Calculated properties

We ran PBEsol on the (001) surface plane of Sc3 Se1 (Cmcm) (4.2 Å thick layer) and found that its computed band gap E_g is 0.00 eV.